Crystal  Space group  System  Theory  Bulk modulus K [GPa]
Zn2PbSe4 (zinc lead selenide)  No. 121  on the lattice of Zn2SnSe4  SevenNet-0 (machine-learned potential)  33